DFT results

At the r2SCAN+rVV10 level, orthorhombic BaB$_2$Se$_6$ (001) on top of cubic ZnSe (110) shows a work of separation of 0.223 J/m², a shortest distance across of 3.54 Å and an interface dipole of -0.0157 eV.

At the r2SCAN+rVV10 level, I41/amd Sn(110) on Fm-3m DyH2(111) shows a work of separation of 1.41 J/m², a shortest distance across of 2.85 Å and a contact potential of 1.61 eV.

According to r²SCAN, tetragonal Al$_2$OSc$_4$ (space group I4/mmm, tetragonal) has a bulk modulus of 85 GPa.

At the r2SCAN+rVV10 level, 1L TiS$_3$/Cd (0001) shows a unrelaxed work of separation of 0.591 J/m², a spacing of 3.09 Å, a work function of the contact of 3.89 eV and a change of vacuum level on adding the sheet of 1.03 eV.

According to r²SCAN, a (510)-oriented surface of monoclinic Co$_7$Fe$_3$ (space group C2/m, monoclinic) has a work function of 4.8 eV.

At the r2SCAN+rVV10 with HSE06 band edges level, a hexagonal Ru (0001) contact to monoclinic ZnSiO$_3$ (100) (remark: this method failed a lab check: a barrier's change between two metals on one substrate) shows an electron barrier of 2.43 eV and a hole barrier of 3.12 eV.

According to r2SCAN+rVV10, hexagonal Pd$_2$Ge (10$\bar{1}$0) on top of cubic Cu (111) has a work of separation of 2.88 J/m², a shortest distance across of 2.39 Å and a contact potential of -0.157 eV.

According to r2SCAN+rVV10, monoclinic Ba$_3$P$_4$Sn$_2$ (space group P2$_1$/c, monoclinic) has a shear modulus of 25 GPa and a Young's modulus of 64 GPa.